Mg2SiGeAs4 (I-4) by LDA => ΔE_f -0.27 eV per atom
PdSeS (P21/c), neutral Pd vacancy (site 2 of 2), 24-atom cell, from the pure elements by PET-OMat-S (machine-learned potential) (remark: doubtful: it includes the strain energy of another functional's geometry) => ΔE_f 1.39 eV
Ru2B3 (P63/mmc, No. 194), neutral ruthenium vacancy (V_Ru), 40-site supercell, μ_B at the B-rich limit by LDA => ΔE_f 3.14 eV
(001) C49 ZrSi2 surface, slab thickness = 5.5 Å by AM05 (remark: doubtful: it includes the strain energy of another functional's geometry) => surface energy per unit area 1.89 J m-2
PtNiGeSi (P21/m), (010) surface, 3.6 Å film by PBEsol (remark: doubtful) => D(E) averaged from about 0.2 eV below to about 0.2 eV above E_F 0.371 states/eV per atom
(0001) Ga2Se3 surface (P6122, No. 178), slab thickness = 9.6 Å by PBEsol => surface energy per unit area 0.16 J m-2
(11-20) ZnSiN2 surface (R3m, No. 160), slab thickness = 6.2 Å by PBE0@PBE => theoretical VBM–CBM gap 3.44 eV
VMoCo4 (C2/m, No. 12) by PBE => ΔE_f -0.02 eV per atom